* SmVO4 [I41/amd]: the study of doping limits (r²SCAN, against HSE06's band edges) n-type doping limit below the conduction band minimum -1.08 eV
* Ba3Si2As4 [#15]: the study of doping limits (r²SCAN, against HSE06's band edges) n-type doping limit below the conduction band minimum -0.49 eV
* Zn3In2Te6 [#146]: the study of doping limits (r²SCAN+rVV10, against HSE06's band edges) n-type doping limit below the conduction band minimum 0.48 eV, p-type pinning level E_pin − E_VBM 0.46 eV
* Sb2OSe2 [#12]: the study of doping limits (r²SCAN+rVV10, against HSE06's band edges) n-type doping limit below the conduction band minimum -0.05 eV, p-type pinning level E_pin − E_VBM 0.61 eV
* Ba4Sb4Te11 [#58]: the study of doping limits (r²SCAN+rVV10, against HSE06's band edges) n-type doping limit below the conduction band minimum 0.014 eV
* Sr2AuSb [#225]: the study of doping limits (r²SCAN+rVV10, against HSE06's band edges) n-type doping limit below the conduction band minimum -0.25 eV, p-type pinning level E_pin − E_VBM 0.24 eV
* orthorhombic ZnGeN2 [Pna21]: the study of doping limits (r²SCAN, against HSE06's band edges) n-type doping limit below the conduction band minimum -0.02 eV, p-type pinning level E_pin − E_VBM 1.24 eV, higher of the two doping limits, each measured into the gap from its band edge 1.24 eV
* Sr2PbO4 [#55]: the study of doping limits (r²SCAN, against HSE06's band edges) n-type doping limit below the conduction band minimum -0.33 eV, p-type pinning level E_pin − E_VBM 0.98 eV
* Ga2SiSe [I-42d]: the study of doping limits (r²SCAN, against HSE06's band edges) n-type doping limit below the conduction band minimum 0.486 eV, p-type pinning level E_pin − E_VBM 0.34 eV
* Sc3O4Br [#63]: the study of doping limits (r²SCAN, against HSE06's band edges) n-type doping limit below the conduction band minimum -0.06 eV, p-type pinning level E_pin − E_VBM 0.77 eV, doping limit (lesser of n-type and p-type) -0.06 eV
* Zn2Sb2O7 [C2/c]: the study of doping limits (r²SCAN, against HSE06's band edges) n-type doping limit below the conduction band minimum -0.47 eV
* ordered Hg0.25Cd0.75O [#31]: the study of doping limits (r²SCAN, against HSE06's band edges) n-type doping limit below the conduction band minimum -1.59 eV, p-type pinning level E_pin − E_VBM 0.79 eV
* HgZn2Te2S [#36]: the study of doping limits (r²SCAN+rVV10, against HSE06's band edges) n-type doping limit below the conduction band minimum 0.19 eV, p-type pinning level E_pin − E_VBM -0.24 eV, higher of the two doping limits, each measured into the gap from its band edge 0.19 eV
* CsPt2Se3 [#166]: the study of doping limits (r²SCAN+rVV10, against HSE06's band edges) n-type doping limit below the conduction band minimum -0.26 eV
* CuIn5S8 [F-43m]: the study of doping limits (r²SCAN, against HSE06's band edges) n-type doping limit below the conduction band minimum -0.63 eV, p-type pinning level E_pin − E_VBM 0.56 eV
* Cd4BeTe5 [#82]: the study of doping limits (r²SCAN+rVV10, against HSE06's band edges) n-type doping limit below the conduction band minimum 0.21 eV, p-type pinning level E_pin − E_VBM -0.43 eV, doping limit (lesser of n-type and p-type) -0.43 eV